Calculated properties

Compound; Space group; Theory; Result
cubic Rb4NaHg3F12; Im-3m; r²SCAN; "log moment slope with log volume 0.26; hydrostatic bulk modulus 47.5 GPa"
monoclinic Co2Ni5; C2/c; r²SCAN; states at the Fermi level 1.10 per eV per atom
rhombohedral Pd3AuP8; R-3; r²SCAN; "nearest neighbours (P–P) 2.18 Å; nearest neighbours (Pd–P) 2.41 Å; nearest neighbours (Au–P) 2.49 Å"
tetragonal Mg2RhPt3Si4; P-4m2; r²SCAN; "interband ε2 (0.5 eV) 70; interband ε2 (0.75 eV) 39; interband ε2 (1 eV) 34; interband ε2 (1.25 eV) 25; interband ε2 (1.5 eV) 23; interband ε2 (2 eV) 19"
rhombohedral Eu2SnBr6; R-3m; r²SCAN+rVV10; "field gradient Vzz (Eu) 4.37 ×10²¹ V/m²; field gradient's asymmetry (Eu) 0.00; quadrupole coupling size (Eu) 95.5 MHz; highest NQR line (Eu) 28.6 MHz; field gradient Vzz (Sn) 1.89 ×10²¹ V/m²; field gradient's asymmetry (Sn) 0.00"
rhombohedral Ag4CdCl8; R-3; r²SCAN+rVV10; formation energy -0.77 eV/atom
tetragonal Li4NH; I4_1/a; GW (G0W0@r²SCAN); computed band gap 3.53 eV
rhombohedral La4Y3ScS8; R-3m; r²SCAN; "interband ε2 (3 eV) 1.7; interband ε2 (5 eV) 4.8"
monoclinic MnPaNpO6; C2/c; HSE06; "sizes of the largest moments within atomic spheres (Mn) 4.26 μB; sizes of the largest moments within atomic spheres (Np) 1.83 μB"
triclinic BaCu(SeO4)2; P-1; r²SCAN+U; "quadrupole coupling size (Cu) 125 MHz; highest NQR line (Cu) 62.6 MHz; field gradient Vzz (Se) -2.30 ×10²¹ V/m²; field gradient's asymmetry (Se) 0.94"
tetragonal Pd2AuGa; P4/mmm; r²SCAN; "unscreened plasma energy of free electrons 6.57 eV; least unscreened plasma energy over polarisations 6.23 eV; plasmonic quality −ε1/ε2 at 633 nm 0.60; sunlight absorbed by an opaque piece 32 %; daylight through a 10 nm film 34 %; width of hyperbolic range 0.00 eV"
orthorhombic ordered Cs0.8Rb0.2At; Immm; r²SCAN+rVV10; formation energy -1.56 eV/atom